## BaZn2InSn, (100)-oriented slab, roughly 9 angstroms thick, using the ordered phase's crystallographic axes
DFT-r2SCAN results
workfunction: 3.55 eV

## Y5Ru4Ga (P4/mmm), (110) face, thickness t = 9.6 Å
WC results
workfunction: 3.17 eV

## RhNi4 (I4/mmm), (110) face, thickness t = 3.6 Å
HSE12s results
remark: doubtful: the run may have ended in a false, metastable or unconverged electronic or spin state
workfunction: 4.29 eV

## MgAuCu2 (I4/mmm), (100) face, thickness t = 7.7 Å
DFT-r2SCAN results
workfunction: 4.05 eV

## Ta6Ni7 (R-3m), (10-11) surface, 8.2 Å film
HISS results
workfunction: 4.32 eV

## TiNbMo4Ru2 (R-3m), (10-10) face, thickness t = 6.4 Å
DFT-r2SCAN results
workfunction: 3.96 eV

## TiSn4S5Se5, Bi-for-S substitution (site 1 of 5) in a sheet, 1 out of 10
r2SCAN+rVV10 results
remark: doubtful
workfunction: 5.00 eV

## Sc3Se2S (Immm), (001) face, thickness t = 5.7 Å
r2SCAN+SOC results
workfunction: 3.07 eV